DFT results

[RPBE on r2SCAN geometries] RhSi (Pnma), Ni migration by the vacancy mechanism, on Rh's site, paired with a vacancy of Rh, axes b < a < c (remark: the same calculation in r2SCAN missed its lab check): activation energy of diffusion at a fixed vacancy concentration = 2.37 eV
[optB86b-vdW on r2SCAN geometries] Ni2Si (Pnma), Cr migration by the vacancy mechanism, on Ni's site, paired with a vacancy of Ni, axes b < a < c (remark: the same calculation in r2SCAN missed its lab check): activation energy of diffusion at a fixed vacancy concentration = 1.33 eV
[RPBE on r2SCAN geometries] molybdenum carbide MoC (P-6m2), tin diffusion via vacancies, substitutional on the Mo site, paired with V_Mo (remark: the same calculation in r2SCAN missed its lab check): activation energy of diffusion at a fixed vacancy concentration = 2.56 eV
[optB86b-vdW on r2SCAN geometries] RhAl intermetallic (Pm-3m), calcium diffusion via vacancies, substitutional on the Rh site, paired with V_Rh (remark: the same calculation in r2SCAN missed its lab check; may not be converged with the cell's size; an upper bound): activation energy of diffusion at a fixed vacancy concentration = 3.16 eV
[RPBE on r2SCAN geometries] PtAl2 intermetallic (Fm-3m), yttrium diffusion via vacancies, substitutional on the Al site, paired with V_Al (remark: the same calculation in r2SCAN missed its lab check; may not be converged with the cell's size): activation energy of diffusion at a fixed vacancy concentration = 0.35 eV
[RPBE on r2SCAN geometries] TiTaN2 (I41/amd), In migration by the vacancy mechanism, an ordered alloy, on N's site, paired with a vacancy of N (remark: the same calculation in r2SCAN missed its lab check): activation energy of diffusion at a fixed vacancy concentration = 1.35 eV
[RPBE on r2SCAN geometries] OsAl intermetallic (Pm-3m), iron diffusion via vacancies, substitutional on the Os site, paired with V_Os (remark: the same calculation in r2SCAN missed its lab check; an upper bound): activation energy of diffusion at a fixed vacancy concentration = 2.58 eV
[optB86b-vdW on r2SCAN geometries] niobium nitride Nb4N3 (I4/mmm), palladium diffusion via vacancies, substitutional on the Nb site, paired with V_Nb (remark: the same calculation in r2SCAN missed its lab check): activation energy of diffusion at a fixed vacancy concentration = 3.07 eV
[PBEsol on r2SCAN geometries] iridium silicide IrSi (Pnma), palladium diffusion via vacancies, substitutional on the Ir site, paired with an Ir vacancy, b < a < c setting (remark: the same calculation in r2SCAN missed its lab check; an upper bound): activation energy of diffusion at a fixed vacancy concentration = 3.05 eV
[optB86b-vdW on r2SCAN geometries] ZrC (Fm-3m), Ag migration by the vacancy mechanism, on C's site, paired with a vacancy of C (remark: the same calculation in r2SCAN missed its lab check): activation energy of diffusion at a fixed vacancy concentration = 3.23 eV
[PBEsol on r2SCAN geometries] TaN (P-6m2), Bi migration by the vacancy mechanism, on Ta's site, paired with a vacancy of Ta (remark: the same calculation in r2SCAN missed its lab check; a structure wasn't relaxed in its final electronic state): activation energy of diffusion at a fixed vacancy concentration = 3.10 eV
[RPBE on r2SCAN geometries] NiSi2 (Fm-3m), Ag migration by the vacancy mechanism, on Si's site, paired with a vacancy of Si (remark: the same calculation in r2SCAN missed its lab check; an upper bound): activation energy of diffusion at a fixed vacancy concentration = 1.37 eV
[RPBE on r2SCAN geometries] niobium carbide NbC (Fm-3m), gallium diffusion via vacancies, substitutional on the Nb site, paired with V_Nb (remark: the same calculation in r2SCAN missed its lab check; the ideal crystal is unstable in this method): activation energy of diffusion at a fixed vacancy concentration = 4.13 eV
[RPBE on r2SCAN geometries] niobium nitride NbN (P-6m2), chromium diffusion via vacancies, substitutional on the Nb site, paired with V_Nb (remark: the same calculation in r2SCAN missed its lab check): activation energy of diffusion at a fixed vacancy concentration = 2.50 eV
[optB86b-vdW on r2SCAN geometries] ScAl intermetallic (Pm-3m), calcium diffusion via vacancies, substitutional on the Sc site, paired with V_Sc (remark: the same calculation in r2SCAN missed its lab check; the whole cell distorts, so it may depend on the cell's size; an upper bound): activation energy of diffusion at a fixed vacancy concentration = 1.58 eV
[optB86b-vdW on r2SCAN geometries] tantalum boride TaB2 (P6/mmm), lanthanum diffusion via vacancies, substitutional on the Ta site, paired with V_Ta (remark: the same calculation in r2SCAN missed its lab check): activation energy of diffusion at a fixed vacancy concentration = 5.82 eV